Relaxed structures from a DFT study of these cases:
- tetrakis(dimethylamido)hafnium adsorbed on a full inhibitor layer of (diethylamino)trimethylsilane (bound by SiMe3(NEt2) → SiC7H18N* + ½ H2; 1.9 per nm²) on bare Ru(0001)
- the reaction Hf(NMe2)4 → C8H23HfN4* + H* (by C-H scission; Hf(NMe2)4 = tetrakis(dimethylamido)hafnium) at a full inhibitor layer of (diethylamino)trimethylsilane (bound by SiMe3(NEt2) → SiC7H18N* + ½ H2; 1.9 per nm²) on bare Ru(0001)
- the reaction [C7H18NSi]* + Hf(NMe2)4 → NMe2* + [C7H18NSi]Hf(NMe2)3* (Hf(NMe2)4 = tetrakis(dimethylamido)hafnium) at a full inhibitor layer of (diethylamino)trimethylsilane (bound by SiMe3(NEt2) → SiC7H18N* + ½ H2; 1.9 per nm²) on bare Ru(0001)
- the reaction Hf(NMe2)4 → Hf(NMe2)3* + NMe2* (Hf(NMe2)4 = tetrakis(dimethylamido)hafnium) at a full inhibitor layer of (diethylamino)trimethylsilane (bound by SiMe3(NEt2) → SiC7H18N* + ½ H2; 1.9 per nm²) on bare Ru(0001)
- tetrakis(dimethylamido)hafnium adsorbed on a full inhibitor layer of (diethylamino)trimethylsilane (bound by SiMe3(NEt2) → SiC7H18N* + ½ H2; 1.9 per nm²), less one molecule per cell, on bare Ru(0001)
- the reaction Hf(NMe2)4 → C8H23HfN4* + H* (by C-H scission; Hf(NMe2)4 = tetrakis(dimethylamido)hafnium) at a full inhibitor layer of (diethylamino)trimethylsilane (bound by SiMe3(NEt2) → SiC7H18N* + ½ H2; 1.9 per nm²), less one molecule per cell, on bare Ru(0001)

They can include metastable forms and reference structures, such as a clean host or a free molecule. Learned potentials proposed many of the starting structures, and made any amorphous part.

A slab (C22H60HfN6Ru100Si2), relaxed in r2SCAN+rVV10 with the first 50 atoms held:
191
Lattice="13.485 0 0 -6.7425 11.6784 0 0 0 27.5" pbc="T T F"
Ru 0 1.557 6
Ru 2.697 1.557 6
Ru 5.394 1.557 6
Ru 8.091 1.557 6
Ru 10.788 1.557 6
Ru -1.349 3.893 6
Ru 1.348 3.893 6
Ru 4.045 3.893 6
Ru 6.742 3.893 6
Ru 9.439 3.893 6
Ru -2.697 6.229 6
Ru 0 6.229 6
Ru 2.697 6.229 6
Ru 5.394 6.229 6
Ru 8.091 6.229 6
Ru -4.046 8.564 6
Ru -1.349 8.564 6
Ru 1.348 8.564 6
Ru 4.045 8.564 6
Ru 6.742 8.564 6
Ru -5.394 10.9 6
Ru -2.697 10.9 6
Ru 0 10.9 6
Ru 2.697 10.9 6
Ru 5.394 10.9 6
Ru 1.348 0.779 8.126
Ru 4.045 0.779 8.126
Ru 6.742 0.779 8.126
Ru 9.439 0.779 8.126
Ru 12.136 0.779 8.126
Ru 0 3.114 8.126
Ru 2.697 3.114 8.126
Ru 5.394 3.114 8.126
Ru 8.091 3.114 8.126
Ru 10.788 3.114 8.126
Ru -1.349 5.45 8.126
Ru 1.348 5.45 8.126
Ru 4.045 5.45 8.126
Ru 6.742 5.45 8.126
Ru 9.439 5.45 8.126
Ru -2.697 7.786 8.126
Ru 0 7.786 8.126
Ru 2.697 7.786 8.126
Ru 5.394 7.786 8.126
Ru 8.091 7.786 8.126
Ru -4.046 10.121 8.126
Ru -1.349 10.121 8.126
Ru 1.348 10.121 8.126
Ru 4.045 10.121 8.126
Ru 6.742 10.121 8.126
Ru -1.349 3.892 10.244
Ru 1.346 3.9 10.245
Ru 6.745 3.875 10.247
Ru -2.692 6.23 10.245
Ru 0.006 6.223 10.243
Ru 2.683 6.219 10.212
Ru 8.097 6.224 10.242
Ru -4.039 8.564 10.25
Ru 6.743 8.582 10.223
Ru -5.398 10.897 10.244
Ru -2.694 10.901 10.242
Ru 2.684 10.914 10.25
Ru 0.006 1.555 10.251
Ru 2.69 1.552 10.254
Ru 5.41 1.564 10.257
Ru 8.092 1.559 10.291
Ru 10.774 1.561 10.253
Ru 4.045 3.895 10.256
Ru 9.439 3.875 10.26
Ru 5.386 6.236 10.266
Ru -1.355 8.56 10.253
Ru 1.35 8.569 10.256
Ru 4.047 8.561 10.268
Ru 0.012 10.911 10.256
Ru 5.402 10.902 10.25
Ru 1.346 0.776 12.302
Ru 4.006 0.787 12.29
Ru 12.183 0.777 12.283
Ru 0.014 3.13 12.291
Ru 2.694 3.079 12.289
Ru 5.366 3.125 12.281
Ru 10.817 3.134 12.282
Ru -1.337 5.444 12.292
Ru 4.031 5.439 12.329
Ru 6.725 5.441 12.272
Ru 9.485 5.473 12.279
Ru -2.682 7.776 12.302
Ru -0.029 7.804 12.284
Ru 2.684 7.783 12.322
Ru 5.428 7.813 12.328
Ru 8.108 7.789 12.307
Ru -4.011 10.128 12.288
Ru -1.359 10.075 12.284
Ru 1.348 10.094 12.286
Ru 4.033 10.111 12.28
Ru 6.652 0.724 12.427
Ru 9.529 0.727 12.447
Ru 8.087 3.221 12.437
Ru 1.339 5.446 12.379
Ru 6.776 10.106 12.398
C 2.565 6.191 13.963
C 6.878 8.69 14.02
H 7.722 7.88 14.122
H 3.597 5.716 14.204
H 2.752 7.331 14.165
H 5.921 8.074 14.227
H 4.149 0.591 14.521
H 12.062 0.83 14.477
H 6.849 5.459 14.467
H 4.248 10.346 14.507
N 6.277 0.502 14.596
N 9.958 0.523 14.613
N 8.027 3.684 14.603
H 11.106 2.304 14.694
H 9.32 5.369 14.666
H -1.165 10.171 14.677
Hf 8.102 1.563 14.784
H 4.953 2.144 14.825
H 5.926 3.967 14.764
H 10.121 3.826 14.923
H 2.51 10.214 14.87
H 0.574 10.356 14.872
C 5.013 1.075 15.037
C 11.16 1.254 14.98
H -0.562 4.079 14.986
C 6.866 4.471 14.996
C 9.203 4.371 15.132
C -0.384 10.818 15.121
C 3.395 10.821 15.051
H 0.899 0.109 15.168
H -0.762 6.44 15.244
H 0.274 7.852 15.166
H 2.323 2.512 15.251
H -3.599 7.289 15.434
H 0.084 2.574 15.597
Si 1.654 5.869 15.615
C 0.108 6.912 15.707
H -3.67 10.665 15.682
C -0.024 3.639 15.842
Si 7.272 9.388 15.774
H 3.348 3.793 15.871
N 1.309 4.218 15.938
H -2.622 9.304 15.981
C -6.268 11.233 16.01
H 4.858 0.903 16.111
H 11.356 1.191 16.06
C 2.403 3.266 16.055
H 6.898 4.716 16.069
H 8.321 6.903 16.137
H 3.657 10.773 16.118
H 6.188 11.556 16.147
H 9.105 4.51 16.217
H -0.514 10.816 16.213
C -4.26 7.501 16.293
N -4.637 8.903 16.284
C -3.509 9.824 16.364
H 4.983 8.789 16.521
H -0.132 7.158 16.747
H 6.314 2.581 16.826
H 3.046 7.549 16.804
N 8.165 1.551 16.871
H 3.819 5.972 16.886
C 2.851 6.48 16.927
H 6.105 7.501 16.921
C 5.993 8.588 16.885
H -5.724 11.494 16.92
H -1.863 3.392 16.981
C -0.859 3.808 17.109
H 9.95 0.579 17.412
C 2.465 2.579 17.414
H -0.967 4.866 17.354
H 3.301 1.877 17.463
C 7.044 2.186 17.538
H -3.381 5.964 17.537
H 1.55 2.015 17.605
C -3.578 7.038 17.576
H -2.616 7.534 17.712
C -3.232 10.357 17.77
H -2.362 11.02 17.77
C 9.085 1.057 17.868
H 2.435 6.328 17.926
H 6.07 8.967 17.907
H -0.39 3.314 17.962
H -4.083 10.926 18.147
H 6.504 1.482 18.194
H 7.367 3.029 18.172
H 2.582 3.317 18.211
H 9.283 7.248 18.448
H 8.609 0.318 18.532
H 9.458 1.869 18.515
H -3.04 9.549 18.475

A slab (C14H36N2Ru100Si2), relaxed in r2SCAN+rVV10 with the first 50 atoms held:
154
Lattice="13.485 0 0 -6.7425 11.6784 0 0 0 25" pbc="T T F"
Ru 0 1.557 6
Ru 2.697 1.557 6
Ru 5.394 1.557 6
Ru 8.091 1.557 6
Ru 10.788 1.557 6
Ru -1.349 3.893 6
Ru 1.348 3.893 6
Ru 4.045 3.893 6
Ru 6.742 3.893 6
Ru 9.439 3.893 6
Ru -2.697 6.229 6
Ru 0 6.229 6
Ru 2.697 6.229 6
Ru 5.394 6.229 6
Ru 8.091 6.229 6
Ru -4.046 8.564 6
Ru -1.349 8.564 6
Ru 1.348 8.564 6
Ru 4.045 8.564 6
Ru 6.742 8.564 6
Ru -5.394 10.9 6
Ru -2.697 10.9 6
Ru 0 10.9 6
Ru 2.697 10.9 6
Ru 5.394 10.9 6
Ru 1.348 0.779 8.126
Ru 4.045 0.779 8.126
Ru 6.742 0.779 8.126
Ru 9.439 0.779 8.126
Ru 12.136 0.779 8.126
Ru 0 3.114 8.126
Ru 2.697 3.114 8.126
Ru 5.394 3.114 8.126
Ru 8.091 3.114 8.126
Ru 10.788 3.114 8.126
Ru -1.349 5.45 8.126
Ru 1.348 5.45 8.126
Ru 4.045 5.45 8.126
Ru 6.742 5.45 8.126
Ru 9.439 5.45 8.126
Ru -2.697 7.786 8.126
Ru 0 7.786 8.126
Ru 2.697 7.786 8.126
Ru 5.394 7.786 8.126
Ru 8.091 7.786 8.126
Ru -4.046 10.121 8.126
Ru -1.349 10.121 8.126
Ru 1.348 10.121 8.126
Ru 4.045 10.121 8.126
Ru 6.742 10.121 8.126
Ru 0.001 6.223 10.243
Ru 2.679 6.221 10.219
Ru 8.096 6.222 10.248
Ru 6.743 8.578 10.219
Ru 2.694 10.906 10.248
Ru 0.001 1.558 10.252
Ru 2.696 1.551 10.252
Ru 5.397 1.558 10.253
Ru 8.092 1.558 10.253
Ru 10.789 1.559 10.253
Ru -1.351 3.893 10.256
Ru 1.347 3.899 10.255
Ru 4.052 3.893 10.264
Ru 6.744 3.89 10.251
Ru 9.445 3.89 10.261
Ru -2.692 6.228 10.251
Ru 5.392 6.226 10.255
Ru -4.041 8.563 10.254
Ru -1.353 8.567 10.254
Ru 1.345 8.572 10.255
Ru 4.041 8.57 10.256
Ru -5.399 10.9 10.256
Ru -2.691 10.904 10.251
Ru 0.001 10.902 10.256
Ru 5.399 10.902 10.256
Ru 1.345 0.745 12.298
Ru 4.05 0.772 12.304
Ru 6.74 0.778 12.305
Ru 9.451 0.779 12.31
Ru 12.141 0.761 12.302
Ru -0.006 3.122 12.332
Ru 2.725 3.072 12.309
Ru 5.418 3.109 12.303
Ru 8.096 3.12 12.31
Ru 10.776 3.108 12.305
Ru 6.756 5.398 12.294
Ru 9.451 5.444 12.302
Ru -1.359 5.463 12.299
Ru 1.364 5.476 12.349
Ru 4.046 5.457 12.323
Ru -2.681 7.776 12.302
Ru -0.036 7.815 12.293
Ru 2.688 7.796 12.323
Ru 5.411 7.803 12.306
Ru 8.097 7.78 12.307
Ru -4.004 10.141 12.299
Ru -1.345 10.117 12.31
Ru 1.353 10.132 12.306
Ru 4.008 10.155 12.296
Ru 6.755 10.113 12.391
C 6.769 8.638 13.949
C 2.565 6.209 13.986
H 7.604 7.831 14.105
H -0.074 3.704 14.239
H 3.611 5.785 14.217
H 2.696 7.336 14.215
H 5.802 8.02 14.161
H 2.631 2.92 14.316
H 0.759 0.078 15.111
H 0.494 2.247 15.124
H -0.767 6.288 15.058
C 0.258 3.301 15.268
H -3.869 7.312 15.262
H -3.926 10.702 15.292
C 2.664 3.29 15.395
H 3.522 3.964 15.437
H 0.195 7.713 15.413
H -2.837 9.367 15.546
H 5.806 11.491 15.489
Si 1.628 5.745 15.583
H 11.7 2.868 15.733
N 1.444 4.004 15.687
C 0.021 6.671 15.711
Si 7.071 9.397 15.692
C 6.826 11.237 15.794
H 3.818 1.545 15.86
C -3.676 9.907 16.007
N -4.802 8.984 16.145
H 2.104 1.374 16.242
C 2.941 2.07 16.248
C -0.953 3.424 16.172
H 8.145 6.968 16.158
C 9.058 7.574 16.18
H -1.27 4.458 16.301
H 4.81 8.816 16.442
H -0.343 6.675 16.742
H 5.896 7.471 16.781
C 5.814 8.56 16.792
H -6.498 11.596 16.815
H 3.71 5.78 16.972
C 2.725 6.25 17.009
H 2.88 7.331 17.009
H -0.726 3.005 17.155
H -2.371 11.189 17.163
H 3.134 2.367 17.281
C -3.234 10.539 17.322
H -3.415 6.089 17.364
C -3.6 7.165 17.391
H -2.631 7.667 17.395
H -4.04 11.14 17.749
H 5.908 8.898 17.827
H 2.259 5.977 17.959
H -2.963 9.78 18.055
H -4.119 7.409 18.321

A slab (C14H36N2Ru100Si2), relaxed in r2SCAN+rVV10 with the first 50 atoms held:
154
Lattice="13.485 0 0 -6.7425 11.6784 0 0 0 25" pbc="T T F"
Ru 0 1.557 6
Ru 2.697 1.557 6
Ru 5.394 1.557 6
Ru 8.091 1.557 6
Ru 10.788 1.557 6
Ru -1.349 3.893 6
Ru 1.348 3.893 6
Ru 4.045 3.893 6
Ru 6.742 3.893 6
Ru 9.439 3.893 6
Ru -2.697 6.229 6
Ru 0 6.229 6
Ru 2.697 6.229 6
Ru 5.394 6.229 6
Ru 8.091 6.229 6
Ru -4.046 8.564 6
Ru -1.349 8.564 6
Ru 1.348 8.564 6
Ru 4.045 8.564 6
Ru 6.742 8.564 6
Ru -5.394 10.9 6
Ru -2.697 10.9 6
Ru 0 10.9 6
Ru 2.697 10.9 6
Ru 5.394 10.9 6
Ru 1.348 0.779 8.126
Ru 4.045 0.779 8.126
Ru 6.742 0.779 8.126
Ru 9.439 0.779 8.126
Ru 12.136 0.779 8.126
Ru 0 3.114 8.126
Ru 2.697 3.114 8.126
Ru 5.394 3.114 8.126
Ru 8.091 3.114 8.126
Ru 10.788 3.114 8.126
Ru -1.349 5.45 8.126
Ru 1.348 5.45 8.126
Ru 4.045 5.45 8.126
Ru 6.742 5.45 8.126
Ru 9.439 5.45 8.126
Ru -2.697 7.786 8.126
Ru 0 7.786 8.126
Ru 2.697 7.786 8.126
Ru 5.394 7.786 8.126
Ru 8.091 7.786 8.126
Ru -4.046 10.121 8.126
Ru -1.349 10.121 8.126
Ru 1.348 10.121 8.126
Ru 4.045 10.121 8.126
Ru 6.742 10.121 8.126
Ru 0.001 6.223 10.242
Ru 2.682 6.223 10.223
Ru 8.089 6.22 10.248
Ru -1.351 8.566 10.249
Ru 4.043 8.568 10.247
Ru 6.745 8.565 10.25
Ru -5.406 10.897 10.229
Ru 0 1.558 10.266
Ru 2.692 1.55 10.256
Ru 5.394 1.558 10.253
Ru 8.091 1.558 10.252
Ru 10.785 1.56 10.25
Ru -1.352 3.894 10.257
Ru 1.348 3.902 10.25
Ru 4.054 3.895 10.265
Ru 6.746 3.89 10.25
Ru 9.443 3.889 10.256
Ru -2.695 6.228 10.257
Ru 5.394 6.224 10.26
Ru -4.043 8.561 10.253
Ru 1.348 8.57 10.256
Ru -2.691 10.898 10.252
Ru 0.001 10.899 10.26
Ru 2.697 10.902 10.25
Ru 5.393 10.899 10.252
Ru 1.337 0.754 12.329
Ru 4.088 0.79 12.296
Ru 6.734 0.773 12.307
Ru 9.446 0.774 12.31
Ru 12.094 0.79 12.295
Ru -0.009 3.133 12.329
Ru 2.727 3.077 12.305
Ru 5.416 3.104 12.302
Ru 8.096 3.112 12.306
Ru 10.786 3.109 12.307
Ru 6.753 5.44 12.302
Ru 9.444 5.447 12.302
Ru -1.358 5.459 12.297
Ru 4.048 5.454 12.325
Ru 8.098 7.733 12.291
Ru -2.679 7.774 12.304
Ru -0.035 7.812 12.295
Ru 2.692 7.795 12.325
Ru 5.431 7.803 12.295
Ru -4.042 10.118 12.32
Ru -1.333 10.115 12.307
Ru 1.35 10.137 12.303
Ru 4.047 10.136 12.297
Ru 1.365 5.474 12.352
Ru 6.746 10.113 12.364
C 2.576 6.2 13.984
C -5.509 10.748 13.985
H 3.627 5.778 14.213
H 2.706 7.329 14.213
H -4.414 10.4 14.168
H 1.274 0.18 14.26
H 2.759 3.008 14.314
H -0.044 3.701 14.301
H 5.917 7.896 14.727
H -3.824 7.815 14.86
H 0.558 2.238 15.125
H -0.751 6.196 15.098
H 4.882 9.29 15.091
H 8.017 7.27 15.158
C 0.315 3.286 15.306
C 2.733 3.288 15.42
H 0.178 7.657 15.386
C 5.769 8.739 15.416
H 3.588 3.956 15.549
Si 1.664 5.734 15.594
Si 7.239 9.889 15.558
N 1.509 3.989 15.718
C 0.036 6.623 15.724
C 8.9 7.686 15.659
H 11.766 2.85 15.822
H 3.918 1.556 15.856
H 2.185 1.276 16.003
H 9.631 5.723 16.131
H 12.76 0.253 16.171
C 2.976 2.003 16.184
N -4.934 8.978 16.232
C -0.863 3.37 16.259
H 5.573 8.322 16.411
H -2.865 9.292 16.372
H -3.811 10.757 16.419
H -1.16 4.4 16.454
C 9.424 6.661 16.654
C 6.701 11.262 16.705
H -0.311 6.655 16.761
C -3.792 9.719 16.776
H 3.777 5.861 16.933
C 2.776 6.294 16.99
H 2.889 7.381 16.957
H 0.783 0.182 17.093
H -3.13 6.997 17.116
H -0.608 2.897 17.209
H 3.026 2.2 17.257
H 8.694 6.472 17.443
H 6.158 10.847 17.558
H 2.347 6.028 17.959
C -3.752 9.728 18.299
H -3.698 8.714 18.696
H -4.654 10.193 18.7
H -2.887 10.29 18.659

A slab (C22H60HfN6Ru100Si2), relaxed in r2SCAN+rVV10 with the first 50 atoms held:
191
Lattice="13.485 0 0 -6.7425 11.6784 0 0 0 27.5" pbc="T T F"
Ru 0 1.557 6
Ru 2.697 1.557 6
Ru 5.394 1.557 6
Ru 8.091 1.557 6
Ru 10.788 1.557 6
Ru -1.349 3.893 6
Ru 1.348 3.893 6
Ru 4.045 3.893 6
Ru 6.742 3.893 6
Ru 9.439 3.893 6
Ru -2.697 6.229 6
Ru 0 6.229 6
Ru 2.697 6.229 6
Ru 5.394 6.229 6
Ru 8.091 6.229 6
Ru -4.046 8.564 6
Ru -1.349 8.564 6
Ru 1.348 8.564 6
Ru 4.045 8.564 6
Ru 6.742 8.564 6
Ru -5.394 10.9 6
Ru -2.697 10.9 6
Ru 0 10.9 6
Ru 2.697 10.9 6
Ru 5.394 10.9 6
Ru 1.348 0.779 8.126
Ru 4.045 0.779 8.126
Ru 6.742 0.779 8.126
Ru 9.439 0.779 8.126
Ru 12.136 0.779 8.126
Ru 0 3.114 8.126
Ru 2.697 3.114 8.126
Ru 5.394 3.114 8.126
Ru 8.091 3.114 8.126
Ru 10.788 3.114 8.126
Ru -1.349 5.45 8.126
Ru 1.348 5.45 8.126
Ru 4.045 5.45 8.126
Ru 6.742 5.45 8.126
Ru 9.439 5.45 8.126
Ru -2.697 7.786 8.126
Ru 0 7.786 8.126
Ru 2.697 7.786 8.126
Ru 5.394 7.786 8.126
Ru 8.091 7.786 8.126
Ru -4.046 10.121 8.126
Ru -1.349 10.121 8.126
Ru 1.348 10.121 8.126
Ru 4.045 10.121 8.126
Ru 6.742 10.121 8.126
Ru 5.402 1.556 10.242
Ru -1.346 3.89 10.241
Ru 6.744 3.876 10.246
Ru 9.432 3.896 10.236
Ru -2.697 6.228 10.239
Ru 5.389 6.222 10.245
Ru 8.092 6.238 10.221
Ru -4.044 8.566 10.231
Ru 1.348 8.568 10.241
Ru 4.029 8.552 10.246
Ru 6.76 8.578 10.24
Ru -5.385 10.908 10.223
Ru -2.686 10.902 10.242
Ru 5.416 10.904 10.25
Ru 0.004 1.547 10.258
Ru 2.695 1.555 10.256
Ru 8.095 1.552 10.298
Ru 10.775 1.554 10.277
Ru 1.346 3.895 10.253
Ru 4.043 3.895 10.26
Ru 0.015 6.224 10.257
Ru 2.677 6.233 10.262
Ru -1.349 8.563 10.256
Ru 0.012 10.91 10.265
Ru 2.687 10.904 10.267
Ru 1.339 0.765 12.295
Ru 4.014 0.784 12.273
Ru 12.176 0.792 12.297
Ru -0.006 3.068 12.277
Ru 2.693 3.088 12.292
Ru 5.39 3.134 12.283
Ru 10.791 3.132 12.314
Ru 4.06 5.434 12.288
Ru 6.702 5.442 12.289
Ru -1.34 5.469 12.268
Ru -2.683 7.777 12.288
Ru -0.012 7.791 12.295
Ru 5.436 7.799 12.264
Ru 8.135 7.795 12.296
Ru -4.04 10.112 12.3
Ru -1.353 10.089 12.287
Ru 1.342 10.092 12.29
Ru 4.076 10.1 12.268
Ru 6.649 0.746 12.444
Ru 9.525 0.681 12.444
Ru 8.046 3.177 12.392
Ru 1.331 5.404 12.388
Ru 9.491 5.428 12.387
Ru 2.695 7.748 12.357
Ru 6.741 10.082 12.37
H 8.163 6.287 13.309
H 5.501 8.15 14.113
C 5.802 9.262 14.12
H 10.597 3.552 14.223
C 9.749 4.323 14.188
H 4.837 9.78 14.336
H 2.187 3.214 14.385
C 3.031 7.273 14.425
H -4.104 10.186 14.353
N 8.498 3.652 14.487
H 3.837 6.52 14.545
H -0.081 8.261 14.53
H -1.581 10.505 14.499
N 9.811 0.322 14.632
H 4.156 1.13 14.625
H -0.827 5.131 14.554
H 2.121 10.092 14.601
N 6.226 0.661 14.657
H -0.198 3.498 14.735
H 7.231 5.336 14.708
Hf 8.144 1.588 14.761
H 5.22 2.519 14.832
H 11.923 0.327 14.877
N 1.229 5.025 14.868
H 3.452 8.174 14.886
H 0.137 10.355 14.92
H 11.156 1.903 15.033
H 3.25 4.503 14.978
H 10.048 5.027 14.981
H -3.595 7.889 15.03
C 5.098 1.464 15.105
C 2.281 4.026 15.149
C -0.744 10.966 15.076
C -0.129 4.519 15.151
H -5.947 11.665 15.211
H 2.384 0.693 15.337
C 11.025 0.844 15.259
C 7.58 4.462 15.273
C 2.681 10.74 15.289
Si 1.635 6.671 15.458
C 0.087 7.72 15.475
C -4.34 10.239 15.469
H 6.696 3.886 15.555
H 3.557 10.175 15.613
H 6.127 6.595 15.733
H 8.546 7.009 15.706
H -0.831 7.168 15.677
C -4.988 11.576 15.732
Si 6.647 9.053 15.833
C -4.296 7.871 15.881
N -5.101 9.091 15.857
H -3.351 10.199 15.939
H -1.043 10.908 16.134
H 4.972 1.377 16.196
H 8.07 4.807 16.191
H 2.079 10.931 16.193
H 10.982 0.716 16.347
H 0.194 8.481 16.257
C 2.274 3.326 16.504
C 6.118 7.378 16.491
H 1.446 2.623 16.588
H 3.196 2.75 16.599
H -1.686 4.216 16.584
C -0.636 4.521 16.594
H 1.605 0.062 16.801
H 9.75 3.247 16.78
H 5.086 7.469 16.842
N 8.233 1.787 16.85
H 6.104 11.297 16.941
H -0.59 5.516 17.038
C 5.976 10.236 17.133
H -0.099 3.837 17.247
C 2.232 6.628 17.249
H -2.932 6.772 17.151
C -3.534 7.686 17.187
H 2.228 4.027 17.337
H 6.729 7.056 17.338
H 4.913 10.047 17.304
H 6.794 0.351 17.393
H 3.159 6.06 17.364
H -2.856 8.521 17.38
C 9.173 2.671 17.507
H 2.453 7.659 17.546
C 7.502 1.044 17.85
H 1.499 6.237 17.958
H -4.224 7.609 18.03
H 9.892 2.116 18.134
H 6.499 9.999 18.065
H 8.665 3.389 18.173
H 8.171 0.451 18.498
H 6.93 1.709 18.518

A slab (C22H60HfN6Ru100Si2), relaxed in r2SCAN+rVV10 with the first 50 atoms held:
191
Lattice="13.485 0 0 -6.7425 11.6784 0 0 0 27.5" pbc="T T F"
Ru 0 1.557 6
Ru 2.697 1.557 6
Ru 5.394 1.557 6
Ru 8.091 1.557 6
Ru 10.788 1.557 6
Ru -1.349 3.893 6
Ru 1.348 3.893 6
Ru 4.045 3.893 6
Ru 6.742 3.893 6
Ru 9.439 3.893 6
Ru -2.697 6.229 6
Ru 0 6.229 6
Ru 2.697 6.229 6
Ru 5.394 6.229 6
Ru 8.091 6.229 6
Ru -4.046 8.564 6
Ru -1.349 8.564 6
Ru 1.348 8.564 6
Ru 4.045 8.564 6
Ru 6.742 8.564 6
Ru -5.394 10.9 6
Ru -2.697 10.9 6
Ru 0 10.9 6
Ru 2.697 10.9 6
Ru 5.394 10.9 6
Ru 1.348 0.779 8.126
Ru 4.045 0.779 8.126
Ru 6.742 0.779 8.126
Ru 9.439 0.779 8.126
Ru 12.136 0.779 8.126
Ru 0 3.114 8.126
Ru 2.697 3.114 8.126
Ru 5.394 3.114 8.126
Ru 8.091 3.114 8.126
Ru 10.788 3.114 8.126
Ru -1.349 5.45 8.126
Ru 1.348 5.45 8.126
Ru 4.045 5.45 8.126
Ru 6.742 5.45 8.126
Ru 9.439 5.45 8.126
Ru -2.697 7.786 8.126
Ru 0 7.786 8.126
Ru 2.697 7.786 8.126
Ru 5.394 7.786 8.126
Ru 8.091 7.786 8.126
Ru -4.046 10.121 8.126
Ru -1.349 10.121 8.126
Ru 1.348 10.121 8.126
Ru 4.045 10.121 8.126
Ru 6.742 10.121 8.126
Ru 1.349 3.902 10.246
Ru 6.741 3.879 10.235
Ru 9.436 3.892 10.235
Ru 0.012 6.222 10.248
Ru 2.686 6.223 10.214
Ru 8.09 6.235 10.229
Ru -4.044 8.557 10.245
Ru -1.345 8.564 10.241
Ru 4.051 8.561 10.247
Ru 6.74 8.572 10.241
Ru -5.405 10.892 10.222
Ru -2.689 10.901 10.236
Ru 2.69 10.909 10.243
Ru 0.007 1.553 10.27
Ru 2.686 1.553 10.256
Ru 5.405 1.559 10.254
Ru 8.094 1.554 10.288
Ru 10.777 1.565 10.279
Ru -1.347 3.889 10.254
Ru 4.041 3.891 10.263
Ru -2.695 6.231 10.252
Ru 5.389 6.227 10.257
Ru 1.35 8.566 10.253
Ru 0.014 10.911 10.265
Ru 5.401 10.903 10.254
Ru 1.347 0.77 12.349
Ru 4.037 0.807 12.272
Ru 12.16 0.795 12.292
Ru 0.024 3.132 12.302
Ru 2.694 3.084 12.292
Ru 5.371 3.125 12.283
Ru 10.797 3.144 12.321
Ru 4.053 5.438 12.33
Ru -1.284 5.458 12.287
Ru 6.712 5.459 12.28
Ru -2.657 7.784 12.313
Ru -0.028 7.799 12.291
Ru 2.697 7.784 12.305
Ru 5.447 7.806 12.29
Ru 8.084 7.752 12.298
Ru -4.043 10.119 12.301
Ru -1.346 10.082 12.283
Ru 1.345 10.099 12.282
Ru 4.084 10.086 12.274
Ru 6.653 0.742 12.437
Ru 9.535 0.689 12.431
Ru 8.048 3.185 12.38
Ru 9.481 5.438 12.369
Ru 1.348 5.455 12.398
Ru 6.771 10.108 12.399
H 9.431 7.009 13.35
C 2.621 6.213 13.944
C -5.423 10.694 14.036
H 2.818 7.359 14.132
H -4.296 10.373 14.126
C 9.696 4.364 14.2
H 3.672 5.748 14.165
H 1.367 0.133 14.283
H 10.532 3.594 14.258
N 8.427 3.707 14.47
H 7.232 5.482 14.463
H 3.902 10.05 14.517
N 9.858 0.342 14.59
N 6.284 0.646 14.638
H -1.506 10.478 14.627
H 11.972 0.475 14.661
H 2.145 10.133 14.686
H 4.192 1.045 14.751
Hf 8.177 1.614 14.763
H 5.221 2.472 14.829
H -0.338 3.353 14.905
H 0.237 10.335 14.882
H 11.125 1.987 15.024
H 9.978 5.082 14.983
H 6.444 7.83 15.022
C 3.073 10.624 14.991
C 5.156 1.426 15.145
C 7.466 4.602 15.105
C -0.628 10.956 15.113
C 11.077 0.909 15.156
H -0.188 7.319 15.15
H 6.528 4.085 15.315
H -0.725 5 15.35
H 2.971 3.421 15.432
H -3.256 7.754 15.439
H 1.573 2.384 15.47
H 5.313 9.065 15.54
C -0.234 4.094 15.724
Si 1.838 5.936 15.662
H 8.562 7.283 15.675
Si 7.625 9.91 15.746
C 6.281 8.617 15.765
N 1.172 4.377 15.942
C 2.054 3.215 16.005
H 7.869 5.004 16.042
C 0.549 7.256 15.959
H 1.041 8.23 16.035
H 3.203 10.521 16.08
H 11.137 0.682 16.229
H 5.122 1.378 16.244
C -4.084 7.78 16.169
H -0.816 10.937 16.194
H -0.207 0.388 16.339
N -4.462 9.159 16.448
H -3.356 10.949 16.375
H -2.418 9.497 16.627
H 4.055 5.43 16.694
H 3.745 7.159 16.653
N 8.317 1.797 16.833
H 11.449 3.485 16.757
C 3.278 6.187 16.838
H 6.232 8.165 16.761
C -6.293 11.361 16.847
H 0.02 7.072 16.899
C -3.355 9.989 16.911
C -0.969 3.596 16.964
H 1.08 11.43 17.04
H 1.351 0.233 17.12
H 9.108 3.729 17.072
H -3.422 5.962 17.137
H -0.592 2.625 17.294
H 3.069 1.897 17.397
C 2.432 2.787 17.421
C -3.679 6.991 17.408
C 8.064 0.626 17.65
C 8.785 2.877 17.671
H -0.851 4.306 17.786
H 6.705 11.036 17.77
H 2.98 3.58 17.933
H 2.963 6.153 17.884
H -2.797 7.424 17.885
H 1.547 2.553 18.014
H 8.997 6.967 18.142
H 8.943 0.36 18.26
H 7.224 0.778 18.349
H 9.645 2.564 18.284
H 8.009 3.23 18.37
C -3.348 10.266 18.412
H -4.252 10.795 18.717
H -2.485 10.884 18.681
H -3.298 9.34 18.985
